DFT results

Within transition-state theory on optB88-vdW//r2SCAN+rVV10, the reaction O-[C4H12NSi]* + Hf(OiPr)4 → O-Hf(OiPr)3* + [C4H12NSi]OiPr (Hf(OiPr)4 = tetraisopropoxohafnium) at a full inhibitor layer of bis(dimethylamino)dimethylsilane (bound by SiMe2(NMe2)2 + H* → SiC4H12N* + C2H7N; 1.7 per nm²) on a-HfO2 slab with 6.7 surface OH per nm² (1.19 nm² periodic slab, gas held at 10 Pa) (remark: not checked against measurements; crowded by its periodic images; one patch of a glass that a learned potential made; with estimated vibrations) is found to have a log10[k(250 °C)/s⁻¹] for the adsorbed precursor state reacting of -8.0.

Within r2SCAN+rVV10, the reaction Ru(C6H6)(chd) → C12H13Ru* + H* (by C-H scission; Ru(C6H6)(chd) = (benzene)(1,3-cyclohexadiene)ruthenium) at a full inhibitor layer of aniline (bound by aniline → C6H6N* + ½ H2; 5.4 per nm²), less one molecule per cell, on pristine Cu(111) (A = 1.48 nm² per cell) (remark: not checked against measurements; a surface atom is drawn up, over an unknown barrier) is found to have a ΔE_r for forming the adsorbed products from the non-interacting reactants of 2.61 eV.

The reaction Mo(CO)2(NO)* + H2 → Mo(CO)(NO)(H2)* + CO on β-Si3N4(0001) with 6.0 OH and 6.0 NH per nm², carrying the product of O-H* + Mo(MeCp)(CO)2(NO) → O-Mo(CO)2(NO)* + MeCpH (1.50 nm² cell) was studied in ωB97M-V//r2SCAN+rVV10 (remark: not checked against measurements; a higher saddle may lie on the way; the precursor's own reaction is doubtful; the saddle may be that of another motion; the slab has a lower form), where its activation barrier relative to the adsorbed state equals 1.02 eV and its E_TS − E(separated reactants) equals 0.69 eV.

The reaction C2F3O2* + H2 → CF3COOH + H* at a full inhibitor layer of CF3COOH (bound by CF3COOH → C2O2F3* + ½ H2; 5.6 per nm²) on clean (100) surface of TiN (A = 1.78 nm² per cell) was studied in RPBE//r2SCAN+rVV10 (remark: r2SCAN+rVV10 missed its lab check on layers' densities and losses), where its ΔE_r for forming the adsorbed products from the non-interacting reactants equals 1.89 eV, its net reaction energy with reactants and products at infinite separation equals 1.14 eV and its byproduct desorption energy, E_des equals -0.75 eV.

Tetrakis(dimethylamido)hafnium adsorbed on a full inhibitor layer of FC6H4NH2 (bound by FC6H4NH2 → C6H5NF* + ½ H2; 2.7 per nm²), less one molecule per cell, on bare W(110) (1.48 nm² cell) was studied in rev-vdW-DF2//r2SCAN+rVV10 (remark: not checked against measurements), where its ΔE_ads for the molecularly adsorbed state (negative = stable) equals -0.88 eV.

Within transition-state theory on rev-vdW-DF2//r2SCAN+rVV10, the reaction [C6H17N2Si]* + HfCp2Me2 → Me* + [C6H17N2Si]Hf(C5H5)2Me* (HfCp2Me2 = bis(cyclopentadienyl)dimethylhafnium) at a full inhibitor layer of bis(dimethylamino)dimethylsilane (bound by SiMe2(NMe2)2 → SiC6H17N2* + ½ H2; 1.9 per nm²) on pristine Ru(0001) (1.57 nm² periodic slab, gas held at 10 Pa) (remark: not checked against measurements; an unconfirmed saddle; with estimated vibrations) is found to have a log10[k(250 °C)/s⁻¹] for the adsorbed precursor state reacting of -10.0.

MoCl5 adsorbed on a full inhibitor layer of (dimethylamino)dimethyl(octyl)silane (bound by SiMe2(nOct)(NMe2) + H* → SiC10H23* + C2H7N; 2.8 per nm²), less one molecule per cell, on a-SiO2 slab with 4.1 surface OH per nm² (1.45 nm² periodic slab, gas held at 10 Pa) was studied in transition-state theory on HSE06-D3(BJ)//r2SCAN+rVV10 (remark: not checked against measurements; a better pose may have been missed; one patch of a glass that a learned potential made; the reference layer relaxed to a lower form; the slab has a lower form; with estimated vibrations), where its log10 θ_eq of the intact molecule at 400 °C, neglecting reactions equals -7.9.

The reaction OH* + EtOH → OEt* + H2O (EtOH = ethanol) on wurtzite CoO(0001) with 5.7 bridging OH per nm² (a model of cobalt's native oxide) (1.40 nm² cell, gas at 10 Pa) was studied in transition-state theory on optB88-vdW//r2SCAN+rVV10 (remark: r2SCAN+rVV10 missed its lab check on sticking probabilities; an upper limit; no saddle was found; this method nearly closes the oxide's gap), where its log10 of the reaction probability at 250 °C equals 0.0.

Within transition-state theory on r2SCAN+rVV10, the reaction MoCl5 → MoCl4* + Cl* at a full inhibitor layer of acetic acid (bound by AcOH + OH* → C2H3O2* + H2O; 4.1 per nm²), less one molecule per cell, on amorphous MoO3 with 4.1 OH per nm² (a model of molybdenum's native oxide) (1.46 nm² cell, gas at 10 Pa) (remark: not checked against measurements; a product has no bond to the surface, and might desorb; a structure isn't fully relaxed; from a constrained structure, not a true saddle; may be too low, as electrons probably enter the slab's coarsely sampled conduction band; one patch of a glass that a learned potential made; the product can fall back, so it assumes a further step that takes 1 s; the reference layer relaxed to a lower form; with estimated vibrations) is found to have a log10 of the site-normalised net rate (s⁻¹) at 250 °C, parallel reactions not considered of -3.5, a log10 of the site-normalised net rate (s⁻¹) at 400 °C, parallel reactions not considered of -5.8 and a log10 of the site-normalised net rate (s⁻¹) at 550 °C, parallel reactions not considered of -7.2.

The reaction HfCp(NMe2)3 → C11H22HfN3* + H* (by C-H scission, on the surface's metal atoms; HfCp(NMe2)3 = (cyclopentadienyl)tris(dimethylamido)hafnium) on Mo(110) surface covered by half a monolayer of oxygen on triply coordinated sites in a (2×1) pattern (1.12 nm² periodic slab, gas held at 10 Pa) was studied in transition-state theory on rev-vdW-DF2//r2SCAN+rVV10 (remark: this method missed its lab check on sticking probabilities; a lower path may exist; other bonds change too; with estimated vibrations), where its lg(k_rev/s⁻¹), T = 250 °C equals -1.5 and its log10 of the reaction probability at 250 °C equals -0.7.

The reaction O-H* + MoO2(acac)2 → O-MoO2(acac)* + Hacac (MoO2(acac)2 = bis(acetylacetonato)dioxomolybdenum) on hydroxylated monoclinic ZrO2 (-111) surface with a bridging OH density of 4.5 nm⁻² (A = 1.33 nm² per cell) was studied in ωB97M-V//r2SCAN+rVV10 (remark: r2SCAN+rVV10 missed its lab check on barriers), where its E_TS − E(separated reactants) equals -1.11 eV.